Simulation summary

1T-Te₂Zr, +2% strain applied along the [112̄0] axis by r²SCAN → electronic density of states near the Fermi level (within about 0.2 eV) 0.210 states/eV per atom, average Fermi velocity 3.687 10⁵ m/s